First-principles data

Formula & Space group & Theory & Result \\
\hline
Zn2MnBr6 & Ibam & r²SCAN+U+rVV10 & mean Bader basin volume V_Bader of Zn 13.6 Å^3; mean Bader basin volume V_Bader of Mn 14.7 Å^3; mean Bader basin volume V_Bader of Br 38.5 Å^3 \\
LaScPt2Ga2 & P-3m1 & r²SCAN & optical dielectric constant (real part, 633 nm) -2.7; imaginary part of the dielectric function at 633 nm 11 \\
LaPtSi & P-6m2 & r²SCAN & La 5d orbital occupancy per atom 2.0; mean energy of the filled lanthanum 5d states measured from the Fermi level -2.54 eV; La 4f orbital occupancy per atom 0.2; mean energy of the filled lanthanum 4f states measured from the Fermi level -1.81 eV; Pt 5d orbital occupancy per atom 9.0; mean energy of the filled platinum 5d states measured from the Fermi level -3.67 eV \\
LaCuAg2 & C2/c & r²SCAN & energy width ΔE of the hyperbolic window 0.00 eV; mean interband ε″ (800–2500 nm) 31 \\
CsCd2MnI8 & P-1 & r²SCAN+U+rVV10 & EFG tensor eigenvalue V_zz for Mn 1.52 ×10²¹ V/m²; Mn quadrupolar asymmetry parameter η_Q 0.92; modulus of the manganese nuclear quadrupole coupling e²Qq/h 12.1 MHz; highest ν_NQR(Mn) 3.25 MHz \\
LiBaGaSb2 & I-4m2 & r²SCAN+rVV10 & mean Bader basin volume V_Bader of Li 3.7 Å^3; mean Bader basin volume V_Bader of Ba 29.2 Å^3; mean Bader basin volume V_Bader of Ga 21.6 Å^3; mean Bader basin volume V_Bader of Sb 41.7 Å^3 \\
Li4GdUO6 & C2 & r²SCAN+U & largest spin magnetic moment in an atom-centered sphere 6.84 Bohr magnetons \\
CaPd3Ga5 & Cmcm & r²SCAN & mean Bader basin volume V_Bader of Ca 15.6 Å^3; mean Bader basin volume V_Bader of Pd 23.0 Å^3; mean Bader basin volume V_Bader of Ga 16.0 Å^3 \\
BiSb & R-3m & r²SCAN+rVV10 & mean interband ε″ (800–2500 nm) 65 \\
La4RuRh & C2/c & r²SCAN & imaginary part of the dielectric constant due to interband transitions at 0.5 eV 51; imaginary part of the dielectric constant due to interband transitions at 0.75 eV 43; imaginary part of the dielectric constant due to interband transitions at 1 eV 29; imaginary part of the dielectric constant due to interband transitions at 1.25 eV 28; imaginary part of the dielectric constant due to interband transitions at 1.5 eV 25; imaginary part of the dielectric constant due to interband transitions at 2 eV 15 \\
BaSe2 & C2/c & r²SCAN+rVV10 & elastic constant C44 21.0 GPa; elastic constant C55 7.7 GPa; elastic constant C66 11.8 GPa; elastic constant C15 2.4 GPa; elastic constant C25 2.8 GPa; elastic constant C35 1.1 GPa \\
LaAgSe2 & P21/c & r²SCAN+rVV10 shifted to the HSE06 gap & refractive index n (λ → ∞) 2.88; optical dielectric constant 8.28; index of refraction n for 589 nm light 3.26; Δn(λ → ∞) 0.112; refractive-index anisotropy at 589 nm 0.179; direct absorption onset at α = 1 μm⁻¹ 1.83 eV \\
Cs2Na12S7 & P-3 & HSE & calculated smallest valence-to-conduction band separation at the same k-point 2.84 eV; calculated band gap with SOC 2.84 eV \\
CeSF & P4/nmm & r²SCAN & effective density of states in the valence band at 300 K 1.2e+20 cm⁻³; energy separation to the next valence band of the same spin 0.02 eV; energy separation between the spin-up and spin-down valence-band maxima 1.58 eV \\
SrAlTaO5 & C2/c & r²SCAN & calculated a_V (lowest direct gap) -2.76 eV; bulk modulus 122 GPa \\
Rb2Bi2USe6 & C2/m & r²SCAN+rVV10 & energy above hull (E_hull) 0.0 meV atom⁻¹; cohesive energy of the solid 3.72 eV/atom; ρ 5.80 g/cm3; formation enthalpy with spin-orbit coupling -1.032 eV/atom \\